DFT results

According to r2SCAN+D3(BJ), ordered SnS$_{1.25}$Se$_{0.75}$ (space group #6) (remark: without LO-TO splitting) has a highest phonon wavenumber at q = 0 (without LO–TO splitting) of 338 1/cm. At the DFT-HSE06 level, Be1 Cu2 Ge1 Se2 Te2 (space group #5) shows a ΔE$_f$ of -0.38 eV per atom. According to BEEF-vdW, TaFe3Ni2 (space group Fmm2) has a magnetic moment per atom of 1.24 μ_B/atom. According to vdW-DF2, TaW6 (space group R-3m) has a mean atomic volume of 17.3 Å³ per atom. At the r2SCAN+D3(BJ) level, K3 Lu3 S4 Se2 (space group #12) shows a mean atomic volume of 25.6 Å³ per atom. According to DFT-PBEsol, Nb2 Pt3 (space group #139) has a mean atomic volume of 16.2 Å³ per atom. At the DFT-PBEsol level, Sc2MoO6 (space group I-42m) shows a total (electronic + ionic) dielectric constant of 15.7. At the BEEF-vdW level, Ge7 Si4 Sn1 (space group #1) (+1.6% biaxial strain parallel to (001), zero out-of-plane strain) (remark: doubtful: the gap is so narrow that the bands may be crossed or inverted) shows a computed E$_g$ of 0.06 eV. At the DFT-PBEsol level, rhombohedral LaGaO3 (space group R-3c) shows a one-third of the trace of the high-frequency dielectric tensor of 5.052, a n$_{avg}$ (long-wavelength limit, mean over directions) of 2.248 and a signed birefringence (n$_ε$ − n$_ω$) of -0.061. At the DFT-PBEsol level, Mg2 Sc1 Y3 (space group #123) (remark: without LO-TO splitting) shows a highest phonon wavenumber at q = 0 (without LO–TO splitting) of 226 1/cm. At the evGW0@PBEsol level, Ga2 S2 Te1 (space group #9) (+3% strain along the [100] axis, no transverse cell relaxation) shows a computed minimum direct band gap of 2.954 eV. At the B3LYP level, Al3 As4 Ga2 P1 (space group #160) shows a computed minimum direct band gap of 2.032 eV.